## LaPt₅ (P6/mmm, #191), element: La
PET-MAD, harmonic (on a structure that the potential relaxed and DFT didn't) results
MLIP-predicted lowest ω_opt(Γ) (< 0 if imaginary): 44 cm⁻¹
highest zone-centre mode wavenumber from an ML force field neglecting LO/TO splitting: 210 cm⁻¹
MLIP-predicted frequency of the softest cell-doubling mode (negative for an unstable mode): 25 cm⁻¹
imaginary soft-mode frequency from an ML potential (most negative value, 0 if none): 0 cm⁻¹
upper limit of the phonon spectrum predicted by an ML potential: 230 cm⁻¹
⟨ωph⟩ (ML potential): 107 cm⁻¹

## Li4BH4Cl3 (P-43m)
a learned potential, harmonic, on a structure that the potential relaxed and DFT didn't results
MLIP-predicted lowest ω_opt(Γ) (< 0 if imaginary): -237 cm⁻¹
highest zone-centre mode wavenumber from an ML force field neglecting LO/TO splitting: 2505 cm⁻¹
MLIP-predicted frequency of the softest cell-doubling mode (negative for an unstable mode): -235 cm⁻¹
imaginary soft-mode frequency from an ML potential (most negative value, 0 if none): -237 cm⁻¹
upper limit of the phonon spectrum predicted by an ML potential: 2509 cm⁻¹

## K2Nb2Si3O12 (P213)
a learned potential, harmonic, on a structure that the potential relaxed and DFT didn't results
MLIP-predicted lowest ω_opt(Γ) (< 0 if imaginary): 37 cm⁻¹
highest zone-centre mode wavenumber from an ML force field neglecting LO/TO splitting: 1154 cm⁻¹
MLIP-predicted frequency of the softest cell-doubling mode (negative for an unstable mode): 30 cm⁻¹
imaginary soft-mode frequency from an ML potential (most negative value, 0 if none): 0 cm⁻¹
upper limit of the phonon spectrum predicted by an ML potential: 1158 cm⁻¹
⟨ωph⟩ (ML potential): 438 cm⁻¹

## RaBaPb₂ (Amm2, #38)
PET-MAD, harmonic (on a structure that the potential relaxed and DFT didn't) results
MLIP-predicted lowest ω_opt(Γ) (< 0 if imaginary): 43 cm⁻¹
highest zone-centre mode wavenumber from an ML force field neglecting LO/TO splitting: 101 cm⁻¹
MLIP-predicted frequency of the softest cell-doubling mode (negative for an unstable mode): 17 cm⁻¹
imaginary soft-mode frequency from an ML potential (most negative value, 0 if none): 0 cm⁻¹
upper limit of the phonon spectrum predicted by an ML potential: 101 cm⁻¹
⟨ωph⟩ (ML potential): 61 cm⁻¹

## Cs₂NaRhF₆ (Fm3̄m, #225)
a learned potential, harmonic, on a structure that the potential relaxed and DFT didn't results
MLIP-predicted lowest ω_opt(Γ) (< 0 if imaginary): 81 cm⁻¹
highest zone-centre mode wavenumber from an ML force field neglecting LO/TO splitting: 534 cm⁻¹
MLIP-predicted frequency of the softest cell-doubling mode (negative for an unstable mode): 55 cm⁻¹
imaginary soft-mode frequency from an ML potential (most negative value, 0 if none): 0 cm⁻¹
upper limit of the phonon spectrum predicted by an ML potential: 550 cm⁻¹
⟨ωph⟩ (ML potential): 234 cm⁻¹

## NaIr₂As₂ (I4/mmm, #139), element: Na
PET-MAD, harmonic, on a structure that the potential relaxed and DFT didn't results
MLIP-predicted lowest ω_opt(Γ) (< 0 if imaginary): 89 cm⁻¹
highest zone-centre mode wavenumber from an ML force field neglecting LO/TO splitting: 274 cm⁻¹
MLIP-predicted frequency of the softest cell-doubling mode (negative for an unstable mode): -7 cm⁻¹
imaginary soft-mode frequency from an ML potential (most negative value, 0 if none): -7 cm⁻¹
upper limit of the phonon spectrum predicted by an ML potential: 274 cm⁻¹

## NBrO₂F₆ (Cmmm, #65)
a learned potential, harmonic, on a structure that the potential relaxed and DFT didn't results
MLIP-predicted lowest ω_opt(Γ) (< 0 if imaginary): -17 cm⁻¹
highest zone-centre mode wavenumber from an ML force field neglecting LO/TO splitting: 2441 cm⁻¹
MLIP-predicted frequency of the softest cell-doubling mode (negative for an unstable mode): -39 cm⁻¹
imaginary soft-mode frequency from an ML potential (most negative value, 0 if none): -39 cm⁻¹
upper limit of the phonon spectrum predicted by an ML potential: 2459 cm⁻¹

## Na₂BaUOS₄ (Imm2, #44)
PET-OMat, harmonic (on a structure that the potential relaxed and DFT didn't) results
MLIP-predicted lowest ω_opt(Γ) (< 0 if imaginary): 27 cm⁻¹
highest zone-centre mode wavenumber from an ML force field neglecting LO/TO splitting: 377 cm⁻¹
MLIP-predicted frequency of the softest cell-doubling mode (negative for an unstable mode): -36 cm⁻¹
imaginary soft-mode frequency from an ML potential (most negative value, 0 if none): -36 cm⁻¹
upper limit of the phonon spectrum predicted by an ML potential: 566 cm⁻¹